DFT results

* AsSe3Sn, sheet, two layers, turned 180°, Se over Se: rev-vdW-DF2 density of states within about 0.2 eV of the Fermi level 0.531 states/eV per atom, binding energy of the two layers 0.233 J/m²